First-principles data

[HSE06] monoclinic HfO2 [P21/c, no. 14], Hf-site Mg neighboring O-site S (MgHf–SO), charge -1, spin 1/2, on the O site with 3 Hf at a mean 2.08 Å, about C1 symmetry, nucleus: Hf with 6 O at 2.04 to 2.23 Å and 1 S at 2.75 Å, 2.75 Å from the atom with the most spin (remark: this charge is never the stable one; the isotropic part lacks core polarization): isotropic hyperfine coupling constant of ¹⁷⁷Hf = 29.9 MHz, ¹⁷⁷Hf anisotropic hyperfine parameter b (A∥ = a + 2b) = 5.80 MHz